| Compound | Method | Eckart transmission coefficient for the highest-energy transition state at 100 °C | Eckart transmission coefficient for the highest-energy transition state at 200 °C | Eckart transmission coefficient for the highest-energy transition state at 300 °C | Eckart transmission coefficient for the highest-energy transition state at 400 °C |
|---|---|---|---|---|---|
| the gas-phase protolysis Ti(N(CH3)2)3Cp + CH3OH → Ti(N(CH3)2)3(CH3O) + CpH | ωB97M-V//ωB97X-D3(BJ) | 2.9 | 1.9 | 1.5 | 1.4 |